hydroxylated (0001) surface of wurtzite ZnO with 5.6 bridging OH groups per nm², surface Zn atom (bonded to 3 O, and to O of the adsorbate; 1.2 Å below the adsorbate-free surface's top heavy atom; one of 2 alike) beside intact adsorbed HCOOH, adsorption density 0.92 nm⁻² by PBEsol ΔSCF on r2SCAN+rVV10 geometries (remark: the slab has an unscreened polarization field; the slab's own field lowers the top's lines by roughly 0.2 eV against the substrate's; its calibration, in a metal, may not carry over; at best metastable, as a reacted form is lower; a bond of the surface opens) -> BE(Zn 2p3/2) relative to E_vac of the surface prior to adsorption (single-line experimental calibration) 1024.29 eV